[r²SCAN+D3(BJ)-ATM] Na2SnF6 [P-31m]: computed smallest direct gap = 6.377 eV
[HSE] cubic TiIrMgAl [F-43m, cubic], fixed TiIrZnAl cell: computed smallest direct gap = 1.953 eV
[GGA-PBEsol] rhombohedral BaPtH2 [R-3m, rhombohedral] (remark: doubtful: it relaxed to a cell whose proportions differ from the given one's by over 8%): computed smallest direct gap = 1.752 eV
[evGW@r²SCAN] tetragonal Cu2CdGeTe4 [I-42m, tetragonal]: computed smallest direct gap = 0.374 eV